r²SCAN run on SnGeTiO6 (P312) finished: formation energy from the elements = -2.3 eV atom⁻¹